| Compound | Symmetry | System | Functional | Remark | Result |
|---|---|---|---|---|---|
| Li₃BiO₄ | I4̄3m | in the unit cell of Li₃NbO₄ | MGGAC | - | median optical transition energy 9.150 eV |
| PbGeO₃ | Pmmn | - | SCAN | - | median optical transition energy 6.822 eV |
| Na₂LiAg₃C₆ | R32 | - | HSE06+BSE | - | median optical transition energy 5.195 eV |
| Ba₂AgLiTe₂F₂ | P4̄m2 | applied [001]–[100] shear of +6.75% | DFT-r2SCAN | - | median optical transition energy 5.326 eV; energy relative to the unstrained structure 10.12 meV atom⁻¹; shearing stress 1.925 GPa |
| CuGaTe2 | P-4m2 | - | DFT-r2SCAN | - | median optical transition energy 3.273 eV |
| KNbO3 | Pm-3m | - | DFT-r2SCAN | - | median optical transition energy 5.515 eV |
| K2TlPO4 | Imm2 | - | MGGAC | - | median optical transition energy 9.861 eV |
| zinc-blende MgSe | F4̄3m | biaxially strained by +1.5% in the (001) plane | mTASK | - | median optical transition energy 9.338 eV |
| SrSbO₃ | C2/m | in the unit cell of SrBiO₃ | HSE06+BSE | - | median optical transition energy 5.237 eV |
| chalcopyrite CdSnAs₂ | I4̄2d | biaxially strained by +1.5% in the (110) plane | mTASK | - | median optical transition energy 3.651 eV |
| stannite Cu₂ZnSiS₄ | I4̄2m | biaxially strained by +0.8% in the (110) plane | DFT-r2SCAN | - | median optical transition energy 6.051 eV; energy relative to the unstrained structure 1.038 meV atom⁻¹; mean biaxial stress (tension positive) 1.262 GPa |
| PbBi₂Ta₂O₉ | I4/mmm | in the unit cell of BaBi₂Ta₂O₉ | DFT-PBEsol | - | median optical transition energy 5.816 eV |
| InAl₅As₄P₂ | P3m1 | at p = 6 GPa | DFT-r2SCAN | - | median optical transition energy 5.104 eV |
| In₂GaAlN₄ | Amm2 | +0.5% strain applied along the [100] axis | HSE06+BSE | - | median optical transition energy 6.164 eV |
| AuAlSnSe₄ | C2 | C2 atomic arrangement | DFT-HSE06 | - | median optical transition energy 4.091 eV |
| BaCaMg4As4 | Cmmm | - | AK13 | - | median optical transition energy 4.493 eV |
| Pb2ZrSnO6 | P4/mmm | - | DFT-PBEsol | - | median optical transition energy 5.793 eV |
| orthorhombic CsPbBr₃ | - | -0.8% strain applied along the [010] axis | DFT-r2SCAN | - | median optical transition energy 6.390 eV; energy relative to the unstrained structure 0.168 meV atom⁻¹; uniaxial stress (tension positive) -0.154 GPa |
| HfPt₂Se₆ | C2/m | - | rev-vdW-DF2 | - | median optical transition energy 2.392 eV; direction-averaged hole mass m_h (harmonic mean) 0.572 m_0 |
| Ca₂CdZnSe₄ | Amm2 | - | r2SCAN50 | - | median optical transition energy 8.810 eV |
| BaGeAs₂O₈ | C2/m | biaxially strained by -1.6% in the (001) plane | DFT-r2SCAN | - | median optical transition energy 10.91 eV; energy relative to the unstrained structure 5.022 meV atom⁻¹; mean biaxial stress (tension positive) -3.283 GPa |
| La2MoO6 | I-42m | at 12 GPa | EV93 | - | median optical transition energy 8.070 eV |
| ST12 Ge | - | - | DFT (LDA) | - | median optical transition energy 2.037 eV |
| Li2BiSbS2Cl4 | Amm2 | - | rev-vdW-DF2 | - | median optical transition energy 4.860 eV |
| cyclohexasulfur (S) | - | - | DFT (LDA) | - | median optical transition energy 5.693 eV |
| BeCu₂GeS₄ | C2 | - | DFT-PBEsol | doubtful: it relaxed to a cell whose proportions differ from the given one's by over 8% | median optical transition energy 4.696 eV |
| Sn₃HfS₃Se₅ | P3m1 | biaxially strained by +2% in the (0001) plane | rev-vdW-DF2 | - | median optical transition energy 3.573 eV; energy relative to the unstrained structure 7.434 meV atom⁻¹; mean biaxial stress (tension positive) 2.361 GPa |
| Sr₂AgO₂Cl | R3̄m | - | DFT-r2SCAN | - | median optical transition energy 8.084 eV |
| GeF₄ | I4̄3m | at p = 3 GPa | mBJ | - | median optical transition energy 17.71 eV |
| Ti₂PtNiSi₂ | R3m | +1.2% strain applied along the [112̄0] axis | DFT-PBEsol | - | median optical transition energy 2.650 eV; energy relative to the unstrained structure 1.392 meV atom⁻¹; uniaxial stress (tension positive) 2.571 GPa |
| CaGeC₂O₆ | R3̄ | - | HSE06+BSE | - | median optical transition energy 7.222 eV |
| Ca₅BiPO₂ | Cm | - | DFT-PBEsol | - | median optical transition energy 3.568 eV |